DFT results

Compound  Space group  Case  Theory  Remark  Result
ruthenium aluminide (RuAl)  Pm-3m, #221  rhenium-on-aluminum substitution (Re_Al)  DFT (PBEsol)  not checked against measurements  E_f − E_f,min for Re sites, Ru-rich limit bounded by zero native defect formation energy 0.00 eV; E_f − E_f,min for Re sites, Al-rich limit bounded by zero native defect formation energy 0.00 eV; formation energy relative to the most stable Re site, at the midpoint of the chemical potential range 0.00 eV
cobalt disilicide (CoSi2)  Fm-3m, #225  rhenium interstitial (Re_i)  RPBE  not checked against measurements  E_f − E_f,min for Re sites, Co-rich limit bounded by zero native defect formation energy 0.04 eV; E_f − E_f,min for Re sites, Si-rich limit bounded by zero native defect formation energy 0.00 eV; formation energy relative to the most stable Re site, at the midpoint of the chemical potential range 0.00 eV